cubic TiC ((001) biaxial strain, ε_∥ = +1.5%, ε_⊥ = 0) was studied in PBEsol (remark: without LO-TO splitting), where its top optical phonon equals 534 cm⁻¹.

Within MACE-MPA-0 (machine-learned potential), InSb (in the GaSb lattice) is found to have a longitudinal speed of sound in a polycrystal of 3.975 km/s, a transverse speed of sound in a polycrystal of 1.227 km/s and an elastic Debye temperature of 134.2 K. In experiments on unstrained InSb (F-43m), the longitudinal speed of sound is 3.7 km/s, the transverse speed of sound is 1.91 km/s (293 K) and the Debye temperature is 203 K (referred to 0 K).

orthorhombic Sr2CaMn3O6 (space group Fmmm, #69) was studied in PBE+U, where its energy of formation equals -2.31 eV per atom.

orthorhombic Pb2ZrTiO6 (space group Pmm2, #25) (biaxial ε_∥ = -1%, (100) plane) was studied in LDA, where its energy relative to the unstrained cell equals 1.954 meV/atom and its mean in-plane stress, positive in tension equals -2.414 GPa.

Within rev-vdW-DF2, tetragonal CuSn5O6 (space group P4mm, #99) is found to have a density of 6.077 g/cm³, a mean distance to the nearest neighbour of 2.170 Å, a lattice constant a of 3.842 Å, a lattice constant c of 13.94 Å and a mean distance from the Cu site to its 4 nearest neighbours of 1.953 Å.

Within PBE, rhombohedral InBiNi2O6 (space group R3, #146) (remark: doubtful: a missing or small moment may come from starting with too little spin, or none) is found to have a density of states within about 0.2 eV of the Fermi level of 0.488 states/eV per atom.

Within r2SCAN, YPtBi (space group F-43m) (+2% uniaxial strain along [111]) is found to have a lowest optical phonon at the zone centre (negative if imaginary) of 103.5 cm⁻¹.

Within PBE, trigonal PbHgS2 (space group P3m1, #156) is found to have a mean electron mass of 0.18 electron masses.

Within PET-OMat-S (machine-learned potential), Ta2Si6CGe7 (space group P3m1) (remark: without LO-TO splitting) is found to have a top optical phonon of 692 cm⁻¹.

hexagonal RbBr (space group P6_3/mmc, #194) was studied in PBE0, where its calculated band gap equals 5.88 eV. In the lab, RbBr (rocksalt, Fm-3m) shows a band gap of 7.4 eV.

Within r2SCAN, tetragonal IrRhAl2 (space group P4/mmm, #123) (biaxial ε_∥ = +1%, (001) plane) is found to have a lattice constant a of 3.014 Å, a lattice constant c of 5.930 Å, a density of 10.76 g/cm³, a mean distance to the nearest neighbour of 2.592 Å, a shortest distance from Ir to its first shell of neighbours of 2.606 Å and a longest distance from Ir to its first shell of neighbours of 2.606 Å.

cubic TiSiO4 (space group F-43m, #216) was studied in GW (G₀W₀@PBE), where its calculated smallest direct gap equals 7.116 eV.

Within PBEsol, trigonal ordered Mg0.25Zn0.75S (space group P3m1, #156) (uniaxially strained by -3.6% along [0001]) is found to have a mean transverse strain of 1.052 %.

Sr2ZrNbO6 (space group P4/mmm) (at 12 GPa) was studied in PET-MAD-S 1.6 (machine-learned potential), where its volume equals 12.9 Å³ per atom.

Within PBE, rhombohedral Mg2AuCu3 (space group R-3m, #166) is found to have a lattice constant a of 4.999 Å, a lattice constant c of 13.07 Å, a density of 7.683 g/cm³, a mean distance to the nearest neighbour of 2.667 Å, a shortest distance from Au to its first shell of neighbours of 2.613 Å and a longest distance from Au to its first shell of neighbours of 2.944 Å.

Within LAK, tetragonal Hf2VRh (space group I4_1/amd, #141) (remark: doubtful: it includes the strain energy of another functional's geometry) is found to have an energy relative to the P4/mmm order with 33% unlike pairs of 1.595 meV/atom.